Computed values

hafnium zirconium lanthanum oxide glass (Zr/(Hf+Zr+La) = 0.21, La/(Hf+Zr+La) = 0.18)
functional: r2SCAN+rVV10
remark: a learned potential made the glass
harmonic phonon specific heat at 500 K: 0.356 J/g·K
harmonic phonon specific heat at 600 K: 0.367 J/g·K

glassy W–Y–Zr–Al (51 at.% W, 20 at.% Y, 17 at.% Zr and 12 at.% Al)
functional: DFT-r2SCAN
remark: a learned potential made the glass
harmonic phonon specific heat at 500 K: 0.188 J/g·K
harmonic phonon specific heat at 600 K: 0.189 J/g·K

Ge–Te–Se glass (17 at.% Ge, 35 at.% Te and 48 at.% Se)
functional: r2SCAN+rVV10
remark: a learned potential made the glass
harmonic phonon specific heat at 500 K: 0.259 J/g·K
harmonic phonon specific heat at 600 K: 0.260 J/g·K

hafnium titanium aluminum oxide glass (Ti/(Hf+Ti+Al) = 0.29, Al/(Hf+Ti+Al) = 0.22)
functional: r2SCAN+rVV10
remark: a learned potential made the glass
harmonic phonon specific heat at 100 K: 0.141 J/g·K
harmonic phonon specific heat at 150 K: 0.222 J/g·K
harmonic phonon specific heat at 200 K: 0.289 J/g·K
harmonic phonon specific heat at 250 K: 0.341 J/g·K
harmonic phonon specific heat at 300 K: 0.379 J/g·K
harmonic phonon specific heat at 400 K: 0.430 J/g·K

amorphous Hf56La44 oxynitride with 24% N
functional: r2SCAN+rVV10
remark: a learned potential made the glass
harmonic phonon specific heat at 500 K: 0.318 J/g·K
harmonic phonon specific heat at 600 K: 0.326 J/g·K

Si0.457N0.543:H glass (30 at.% H, mass density 2.261 g cm⁻³)
functional: r2SCAN+rVV10
remark: a learned potential made the glass
harmonic phonon specific heat at 100 K: 0.221 J/g·K
harmonic phonon specific heat at 150 K: 0.389 J/g·K
harmonic phonon specific heat at 200 K: 0.549 J/g·K
harmonic phonon specific heat at 250 K: 0.696 J/g·K
harmonic phonon specific heat at 300 K: 0.825 J/g·K
harmonic phonon specific heat at 400 K: 1.03 J/g·K

Si:H glass (5 at.% H, mass density 2.404 g cm⁻³)
functional: r2SCAN+rVV10
remark: a learned potential made the glass
harmonic phonon specific heat at 100 K: 0.298 J/g·K
harmonic phonon specific heat at 150 K: 0.460 J/g·K
harmonic phonon specific heat at 200 K: 0.584 J/g·K
harmonic phonon specific heat at 250 K: 0.671 J/g·K
harmonic phonon specific heat at 300 K: 0.731 J/g·K
harmonic phonon specific heat at 400 K: 0.803 J/g·K

glassy Co–B–C (66 at.% Co, 28 at.% B and 6 at.% C)
functional: DFT-r2SCAN
remark: a learned potential made the glass
harmonic phonon specific heat at 100 K: 0.216 J/g·K
harmonic phonon specific heat at 150 K: 0.321 J/g·K
harmonic phonon specific heat at 200 K: 0.392 J/g·K
harmonic phonon specific heat at 250 K: 0.441 J/g·K
harmonic phonon specific heat at 300 K: 0.475 J/g·K
harmonic phonon specific heat at 400 K: 0.516 J/g·K

HfLuON glass (35.2 at.% Hf, 3.9 at.% Lu, 30.5 at.% O and 30.5 at.% N)
functional: r2SCAN+rVV10
remark: a learned potential made the glass
harmonic phonon specific heat at 100 K: 0.108 J/g·K
harmonic phonon specific heat at 150 K: 0.155 J/g·K
harmonic phonon specific heat at 200 K: 0.192 J/g·K
harmonic phonon specific heat at 250 K: 0.221 J/g·K
harmonic phonon specific heat at 300 K: 0.241 J/g·K
harmonic phonon specific heat at 400 K: 0.268 J/g·K

amorphous Si93Al7 oxynitride with 93% N
functional: r2SCAN+rVV10
remark: a learned potential made the glass
harmonic phonon specific heat at 100 K: 0.157 J/g·K
harmonic phonon specific heat at 150 K: 0.307 J/g·K
harmonic phonon specific heat at 200 K: 0.451 J/g·K
harmonic phonon specific heat at 250 K: 0.578 J/g·K
harmonic phonon specific heat at 300 K: 0.686 J/g·K
harmonic phonon specific heat at 400 K: 0.849 J/g·K

amorphous Ti49Hf28Ta23 oxide
functional: r2SCAN+rVV10
remark: a learned potential made the glass
harmonic phonon specific heat at 500 K: 0.460 J/g·K
harmonic phonon specific heat at 600 K: 0.477 J/g·K

silicon boron oxide glass (B/(Si+B) = 0.41)
functional: r2SCAN+rVV10
remark: a learned potential made the glass; the cells have voids
harmonic phonon specific heat at 500 K: 1.05 J/g·K
harmonic phonon specific heat at 600 K: 1.13 J/g·K

HfBaSiLaON glass (20.6 at.% Hf, 9.9 at.% Ba, 7.4 at.% Si, 3.3 at.% La, 34 at.% O and 24.7 at.% N)
functional: r2SCAN+rVV10
remark: a learned potential made the glass
harmonic phonon specific heat at 100 K: 0.137 J/g·K
harmonic phonon specific heat at 150 K: 0.189 J/g·K
harmonic phonon specific heat at 200 K: 0.230 J/g·K
harmonic phonon specific heat at 250 K: 0.261 J/g·K
harmonic phonon specific heat at 300 K: 0.285 J/g·K
harmonic phonon specific heat at 400 K: 0.316 J/g·K

zinc indium zirconium oxide glass (In/(Zn+In+Zr) = 0.22, Zr/(Zn+In+Zr) = 0.14)
functional: r2SCAN+rVV10
remark: a learned potential made the glass
harmonic phonon specific heat at 100 K: 0.209 J/g·K
harmonic phonon specific heat at 150 K: 0.300 J/g·K
harmonic phonon specific heat at 200 K: 0.368 J/g·K
harmonic phonon specific heat at 250 K: 0.416 J/g·K
harmonic phonon specific heat at 300 K: 0.450 J/g·K
harmonic phonon specific heat at 400 K: 0.492 J/g·K

P–Se glass (11 at.% P and 89 at.% Se)
functional: r2SCAN+rVV10
remark: a learned potential made the glass
harmonic phonon specific heat at 100 K: 0.233 J/g·K
harmonic phonon specific heat at 150 K: 0.275 J/g·K
harmonic phonon specific heat at 200 K: 0.298 J/g·K
harmonic phonon specific heat at 250 K: 0.310 J/g·K
harmonic phonon specific heat at 300 K: 0.318 J/g·K
harmonic phonon specific heat at 400 K: 0.326 J/g·K

amorphous Fe54Co23P23
functional: DFT-r2SCAN
remark: a learned potential made the glass
harmonic phonon specific heat at 100 K: 0.247 J/g·K
harmonic phonon specific heat at 150 K: 0.341 J/g·K
harmonic phonon specific heat at 200 K: 0.393 J/g·K
harmonic phonon specific heat at 250 K: 0.424 J/g·K
harmonic phonon specific heat at 300 K: 0.442 J/g·K
harmonic phonon specific heat at 400 K: 0.462 J/g·K

tantalum aluminum zirconium silicon oxide glass (Al/(Ta+Al+Zr+Si) = 0.18, Zr/(Ta+Al+Zr+Si) = 0.18, Si/(Ta+Al+Zr+Si) = 0.05)
functional: r2SCAN+rVV10
remark: a learned potential made the glass
harmonic phonon specific heat at 500 K: 0.422 J/g·K
harmonic phonon specific heat at 600 K: 0.439 J/g·K

amorphous Sn51In23Hf17Zn9 oxide
functional: r2SCAN+rVV10
remark: a learned potential made the glass
harmonic phonon specific heat at 500 K: 0.412 J/g·K
harmonic phonon specific heat at 600 K: 0.425 J/g·K

Si0.291C0.709:H glass (14 at.% H, mass density 2.290 g cm⁻³)
functional: r2SCAN+rVV10
remark: a learned potential made the glass
harmonic phonon specific heat at 500 K: 1.17 J/g·K
harmonic phonon specific heat at 600 K: 1.28 J/g·K

zinc germanium magnesium gallium oxide glass (Ge/(Zn+Ge+Mg+Ga) = 0.3, Mg/(Zn+Ge+Mg+Ga) = 0.09, Ga/(Zn+Ge+Mg+Ga) = 0.07)
functional: r2SCAN+rVV10
remark: a learned potential made the glass
harmonic phonon specific heat at 100 K: 0.231 J/g·K
harmonic phonon specific heat at 150 K: 0.333 J/g·K
harmonic phonon specific heat at 200 K: 0.412 J/g·K
harmonic phonon specific heat at 250 K: 0.471 J/g·K
harmonic phonon specific heat at 300 K: 0.515 J/g·K
harmonic phonon specific heat at 400 K: 0.573 J/g·K

titanium bismuth oxide glass (Bi/(Ti+Bi) = 0.31)
functional: r2SCAN+rVV10
remark: a learned potential made the glass
harmonic phonon specific heat at 100 K: 0.178 J/g·K
harmonic phonon specific heat at 150 K: 0.267 J/g·K
harmonic phonon specific heat at 200 K: 0.336 J/g·K
harmonic phonon specific heat at 250 K: 0.388 J/g·K
harmonic phonon specific heat at 300 K: 0.425 J/g·K
harmonic phonon specific heat at 400 K: 0.473 J/g·K

tin indium aluminum oxide glass (In/(Sn+In+Al) = 0.24, Al/(Sn+In+Al) = 0.07)
functional: r2SCAN+rVV10
remark: a learned potential made the glass
harmonic phonon specific heat at 100 K: 0.158 J/g·K
harmonic phonon specific heat at 150 K: 0.236 J/g·K
harmonic phonon specific heat at 200 K: 0.298 J/g·K
harmonic phonon specific heat at 250 K: 0.345 J/g·K
harmonic phonon specific heat at 300 K: 0.379 J/g·K
harmonic phonon specific heat at 400 K: 0.423 J/g·K

indium tungsten zinc oxide glass (W/(In+W+Zn) = 0.16, Zn/(In+W+Zn) = 0.13)
functional: r2SCAN+rVV10
remark: a learned potential made the glass
harmonic phonon specific heat at 100 K: 0.166 J/g·K
harmonic phonon specific heat at 150 K: 0.236 J/g·K
harmonic phonon specific heat at 200 K: 0.289 J/g·K
harmonic phonon specific heat at 250 K: 0.328 J/g·K
harmonic phonon specific heat at 300 K: 0.356 J/g·K
harmonic phonon specific heat at 400 K: 0.391 J/g·K

As–Te–Se glass (13 at.% As, 39 at.% Te and 48 at.% Se)
functional: r2SCAN+rVV10
remark: a learned potential made the glass
harmonic phonon specific heat at 500 K: 0.253 J/g·K
harmonic phonon specific heat at 600 K: 0.254 J/g·K

amorphous B59H27N14 at 2.428 g/cm³
functional: r2SCAN+rVV10
remark: a learned potential made the glass; the glass is under strong stress; the alloy has partly unmixed
harmonic phonon specific heat at 100 K: 0.147 J/g·K
harmonic phonon specific heat at 150 K: 0.346 J/g·K
harmonic phonon specific heat at 200 K: 0.580 J/g·K
harmonic phonon specific heat at 250 K: 0.821 J/g·K
harmonic phonon specific heat at 300 K: 1.05 J/g·K
harmonic phonon specific heat at 400 K: 1.44 J/g·K

glassy Fe–Ni–Nb–B (51 at.% Fe, 18 at.% Ni, 11 at.% Nb and 20 at.% B)
functional: DFT-r2SCAN
remark: a learned potential made the glass
harmonic phonon specific heat at 100 K: 0.220 J/g·K
harmonic phonon specific heat at 150 K: 0.309 J/g·K
harmonic phonon specific heat at 200 K: 0.362 J/g·K
harmonic phonon specific heat at 250 K: 0.395 J/g·K
harmonic phonon specific heat at 300 K: 0.417 J/g·K
harmonic phonon specific heat at 400 K: 0.442 J/g·K

SiAlON glass (21.8 at.% Si, 14.5 at.% Al, 60.5 at.% O and 3.2 at.% N)
functional: r2SCAN+rVV10
remark: a learned potential made the glass
harmonic phonon specific heat at 500 K: 0.986 J/g·K
harmonic phonon specific heat at 600 K: 1.05 J/g·K

Zr-Ti-O glass (cation ratio Zr:Ti = 77:23)
functional: r2SCAN+rVV10
remark: a learned potential made the glass
harmonic phonon specific heat at 500 K: 0.588 J/g·K
harmonic phonon specific heat at 600 K: 0.608 J/g·K

amorphous Co83Zr17
functional: DFT-r2SCAN
remark: a learned potential made the glass
harmonic phonon specific heat at 500 K: 0.377 J/g·K
harmonic phonon specific heat at 600 K: 0.380 J/g·K

amorphous Sb32As13Te55
functional: r2SCAN+rVV10
remark: a learned potential made the glass
harmonic phonon specific heat at 100 K: 0.174 J/g·K
harmonic phonon specific heat at 150 K: 0.192 J/g·K
harmonic phonon specific heat at 200 K: 0.199 J/g·K
harmonic phonon specific heat at 250 K: 0.203 J/g·K
harmonic phonon specific heat at 300 K: 0.205 J/g·K
harmonic phonon specific heat at 400 K: 0.207 J/g·K

Ge–Te–Se glass (49 at.% Ge, 11 at.% Te and 40 at.% Se)
functional: r2SCAN+rVV10
remark: a learned potential made the glass
harmonic phonon specific heat at 100 K: 0.221 J/g·K
harmonic phonon specific heat at 150 K: 0.261 J/g·K
harmonic phonon specific heat at 200 K: 0.279 J/g·K
harmonic phonon specific heat at 250 K: 0.288 J/g·K
harmonic phonon specific heat at 300 K: 0.294 J/g·K
harmonic phonon specific heat at 400 K: 0.299 J/g·K

aluminum strontium oxide glass (Sr/(Al+Sr) = 0.25)
functional: r2SCAN+rVV10
remark: a learned potential made the glass
harmonic phonon specific heat at 100 K: 0.236 J/g·K
harmonic phonon specific heat at 150 K: 0.366 J/g·K
harmonic phonon specific heat at 200 K: 0.475 J/g·K
harmonic phonon specific heat at 250 K: 0.564 J/g·K
harmonic phonon specific heat at 300 K: 0.633 J/g·K
harmonic phonon specific heat at 400 K: 0.729 J/g·K